Calculated properties

Compound & Space group & Case & Functional & Remark & Result & experiment \\
\hline
In2S & P63/mmc & (0001) surface & r2SCAN & - & surface energy 0.14 J/m² & - \\
Pu2C3-type yttrium sesquicarbide & - & - & r2SCAN+rVV10 & - & formation energy -0.43 eV per atom & - \\
Cu$_{2}$HgO$_{4}$ & #57 & - & r2SCAN & - & magnetic moment 0.00 μB per atom & - \\
CuGaCOCl$_{4}$ & #2 & S atom occupying a Cl lattice site & the study of a defect (r2SCAN+rVV10, along one configuration coordinate) & - & defect's Huang-Rhys factor 10.9 & - \\
RhTi$_{3}$Te$_{5}$ & #186 & - & r2SCAN+rVV10 & - & largest atomic moment 1.31 μB; magnetisation 0.00 T; size of the spin polarisation at Fermi level 0.00 %; lead of parallel spins over the best other order -45 meV per magnetic atom & - \\
LuScMg$_{4}$Rh$_{4}$ & #38 & - & r2SCAN & - & formation energy -0.56 eV per atom & - \\
SrLaAlGeO$_{6}$ & #146 & - & r2SCAN & - & theoretical band gap 4.15 eV & - \\
HfAuIn & #186 & - & r2SCAN & - & volume 20.7 Å³ per atom & - \\
W8C7 & P-6m2 & (11-20) surface & r2SCAN & - & surface energy 3.51 J/m² & - \\
NdScNi & #62 & H in an interstitial position & BEEF-vdW & 4f moments left out & binding energy of one added H atom 0.49 eV; volume that one added H atom takes up 2.7 Å³; change of the cell's net moment with one H atom added 0.00 μB & - \\
Mg$_{32}$TeSe$_{25}$S$_{6}$(21$\bar{3}$0) slab & #156 & - & r2SCAN & - & surface energy 0.53 J/m² & - \\
Na$_{6}$Ba$_{2}$SrTe$_{6}$ & #148 & - & PBEsol & - & mean surface energy of the equilibrium shape 0.24 J/m²; share of the equilibrium shape on its main form of face 74 %; flatness of the equilibrium shape 1.33; elongation of the equilibrium shape 1; sphericity of the equilibrium shape 0.84; formation energy of a 5 nm particle -1.166 eV per atom & - \\
NbMo$_{2}$O$_{3}$ & #123 & - & PBEsol & - & density 7.92 g/cm³; energy above competing phases 219 meV/atom; states at Fermi level 0.82 per eV per atom & - \\
Ba$_{2}$Ir$_{2}$Al & #15 & - & r2SCAN & - & bulk modulus 71 GPa & - \\
α-chromia & - & - & r2SCAN+U & - & formation energy -2.38 eV per atom & formation enthalpy = -1140 kJ/mol (trigonal, 298 K) \\
BeGe$_{20}$Si$_{10}$N$_{40}$(0 0 1) slab & #6 & - & r2SCAN & may be polar & surface energy 1.84 J/m² & - \\